Simulation summary

crystal, space group, method, remark, energy of mixing from CsRbIn2O2 and CsKIn2O2 in the Cm structure [meV/atom]
Cs2 In4 K1 O4 Rb1, "P1, no. 1", r2SCAN+D4, doubtful: it includes the strain energy of another functional's geometry, 0.854